Calculated properties

We ran MACE-MPA-0 (machine-learned potential) on AsBa2SnZn2 [P-6m2] and found that its C44 is 22.44 GPa, its ν_H is 0.261, its longitudinal wave speed c_L in a polycrystal is 3.401 km s⁻¹, its aggregate shear-wave velocity V_S is 1.934 km s⁻¹ and its elastic-constant Debye temperature T_D is 204.9 K.
We ran BEEF-vdW on LaPd2Sb [R-3m] and found that its volume is 22.9 Å³ per atom.
We ran MACE-MPA-0+D3(BJ) (machine-learned potential) on Ag2S3TeTiZn [Cm] and found that its bulk modulus is 51 GPa.
We ran r2SCAN+rVV10 on SiV5 [Cmmm] and found that its volume is 12.9 Å³ per atom.